Simulation summary

Compound & Space group & Functional & Remark & Result \\
\hline
tavorite-type LiV(PO₄)(OH) & - & r2SCAN meta-GGA & - & largest site-resolved magnetic moment 1.56 μ_B; magnetization 0.27 T; energy of the lowest non-ferromagnetic order relative to the ferromagnetic state 1 meV per magnetic atom \\
La₄NpN₅ & #139 & r2SCAN meta-GGA & the magnetic order is undecided & largest site-resolved magnetic moment 2.66 μ_B; magnetization 0.20 T; absolute value of the spin polarization at E_F 42 %; energy of the lowest non-ferromagnetic order relative to the ferromagnetic state 0.0 meV per magnetic atom \\